First-principles data

* (001)Si/SiO<sub>2</sub> structure (model no. 4), Si atom (bonded to 1 H at 1.47 Å and 3 Si at 2.38 to 2.43 Å; 0.8 Å into the Si from the interface) in a stack: r2SCAN ΔSCF on HSE06 geometries (remark: atoms' shifts narrowly missed their lab check; one small model of the interface; the frozen core made Si's shifts 12% too large in test molecules) core-level Si 2p binding-energy shift (relative to the mean line inside the Si) 0.25 eV